Calculated properties

According to PBEsol, Cs2PbCdCl6 (space group P4/mmm) (+1% biaxial strain in the (001) plane, other dimensions held) has a hole effective mass (harmonic mean over directions) of 0.259 mₑ, an E_strain of 1.062 meV atom⁻¹ and an average of the two in-plane principal stresses (tension taken as positive) of 0.654 GPa. According to PBEsol, Ba3SrTi2O8 (space group Amm2) has a hole effective mass (harmonic mean over directions) of 1.353 mₑ.